Calculations on YPdF5 [P-1] with DFT (r2SCAN) yield a bulk over shear modulus of 1.45, a longitudinal sound speed of 3.45 km/s, a transverse sound speed of 2.07 km/s, a mean sound speed of 2.29 km/s, a Debye temperature of 268 K and a minimum lattice thermal conductivity of 0.65 W/(m K).
Calculations on tetragonal NbCuAl [I4mm] with DFT (r2SCAN) yield a nearest neighbours (Cu–Al) of 2.51 Å and a nearest neighbours (Nb–Cu) of 2.76 Å.
Calculations on triclinic Cu₂NiPSe₄ [P1] with DFT (r2SCAN) yield a magnetic moment of 0.00 μB/atom.
With DFT (r2SCAN), we obtain for tetragonal Y₂TaIr₄Ga₃ [P4̄m2] a states at the Fermi level of 0.55 per eV per atom.
With DFT (r2SCAN), we obtain for hexagonal VNiAs [P6̄2m] a quadrupole coupling size (Ni) of 4.68 MHz and a highest NQR line (Ni) of 2.36 MHz.
Calculations on orthorhombic CaMgNp₂O₈ [Cmmm] with r2SCAN shifted to the HSE06 gap yield a refractive index at long wavelengths of 2.08, an electronic permittivity of 4.34, a refractive index at 589 nm of 2.15, a birefringence at long wavelengths of 0.337, a birefringence at 589 nm of 0.386 and a Abbe number of 23.
Calculations on tetragonal LaCuGa₂Al₄ [P4/mmm] with DFT (r2SCAN) yield a unscreened plasma energy of free electrons of 3.88 eV, a least unscreened plasma energy over polarisations of 3.43 eV, a lowest plasmon of 14.39 eV, a sunlight absorbed by an opaque piece of 40 %, a daylight through a 10 nm film of 19 % and a width of hyperbolic range of 0.00 eV.
With DFT (r2SCAN), we obtain for orthorhombic SrCa₄Mg [Pmma] a formation energy of 0.01 eV/atom.
With DFT (r2SCAN), we obtain for tetragonal Sc₂IrGa₂ [P4/mbm] a quadrupole coupling size (Ga) of 12.0 MHz and a highest NQR line (Ga) of 6.48 MHz.
With r2SCAN+U, we obtain for monoclinic Al₄Pu₄O₁₁ [Pm] a nearest neighbours (Al–O) of 1.87 Å and a nearest neighbours (Pu–O) of 2.44 Å.
With DFT (r2SCAN), we obtain for orthorhombic ZrTiRh [Imma] an interband ε2 (0.5 eV) of 44, an interband ε2 (0.75 eV) of 52, an interband ε2 (1 eV) of 45, an interband ε2 (1.25 eV) of 40, an interband ε2 (1.5 eV) of 35 and an interband ε2 (2 eV) of 26.
Calculations on Hf3Ni4As4 [I-42m] with r2SCAN shifted to the HSE06 gap yield a refractive index at 589 nm (across c) of 4.35 and a refractive index at 589 nm (along c) of 4.22.
With DFT (r2SCAN), we obtain for cubic TlAlO₂ [Fd3̄m] a mean Bader charge (Tl) of 0.74 e, a mean Bader charge (Al) of 2.57 e and a mean Bader charge (O) of -1.65 e.
With r2SCAN+rVV10, we obtain for C18H12F4 [P-1] a gap slope with pressure of -123 meV/GPa, a calculated gap slope with log volume of 1.46 eV, a calculated least direct gap slope with log volume of 1.12 eV and a hydrostatic bulk modulus of 11.8 GPa.
With DFT (r2SCAN), we obtain for RhTe [P63/mmc] a mean Bader charge (Rh) of -0.17 e and a mean Bader charge (Te) of 0.17 e.
Calculations on TlAgAu2F8 [I-4] with DFT (r2SCAN) yield an electron effective mass of 3.30 m_e.
Calculations on orthorhombic Ba₅LaIn₆ [Immm] with DFT (r2SCAN) yield a bulk modulus of 29 GPa.
Calculations on monoclinic Na₂Mn₂Cl₇ [C2/m] with r2SCAN+U+rVV10 shifted to the HSE06 gap yield a refractive index at 589 nm (at 18° from a) of 0.28, a refractive index at 589 nm (at 28° from c) of 1.62 and a refractive index at 589 nm (at 20° from b) of 1.68.
Calculations on monoclinic NaInGaI₃ [P2₁/m] with r2SCAN+rVV10 yield a formation energy of -0.74 eV/atom.
With DFT (r2SCAN), we obtain for orthorhombic Sr₂CaAg [Cmcm] a mean Bader charge (Sr) of 1.02 e, a mean Bader charge (Ca) of 0.35 e and a mean Bader charge (Ag) of -2.39 e.
With DFT (r2SCAN), we obtain for cubic HfZrMoCu [F4̄3m] a reflectance (450 nm) of 43 %, a reflectance (550 nm) of 62 %, a reflectance (633 nm) of 63 % and a reflectance (650 nm) of 64 %.
Calculations on orthorhombic EuYNi₂Ge₄ [Amm2] with DFT (r2SCAN) yield a states at the Fermi level of 0.53 per eV per atom.
With DFT (r2SCAN), we obtain for rhombohedral CaNiCu₂Ga₄ [R3̄m] a unscreened plasma energy of free electrons of 5.73 eV, a least unscreened plasma energy over polarisations of 1.53 eV, a lowest plasmon of 13.73 eV, a plasmonic quality −ε1/ε2 at 633 nm of 0.35, a sunlight absorbed by an opaque piece of 37 % and a daylight through a 10 nm film of 35 %.
With DFT (r2SCAN), we obtain for tetragonal Zr₃Pd₄Bi₂Sb₂ [I4̄2m] a gap slope with pressure of 12.1 meV/GPa, a calculated gap slope with log volume of -1.28 eV, a calculated least direct gap slope with log volume of -1.01 eV and a hydrostatic bulk modulus of 106 GPa.